Calculated properties

[r2SCAN ΔSCF] amorphous InGaZnO4 (cooled at 270 K/ps), O atom (neighbours Ga at 1.87 Å (which has 4 O), Ga at 2.04 Å (5 O), Zn at 2.24 Å (5 O), In at 2.25 Å (6 O), Zn at 2.48 Å (3 O); 3.72 Å from the defect) at an O vacancy (charge 0; the missing O was bonded to 1 In and 2 Zn; nearest metals Zn at 1.4 Å, In at 1.7 Å, Zn at 1.8 Å, In at 3.2 Å and Zn at 3.5 Å) (remark: not checked against measurements; a learned potential made the glass; the structure isn't a minimum in HSE06): O 1s chemical shift in binding energy, referenced to the average of all O sites in the defect-free film = 0.38 eV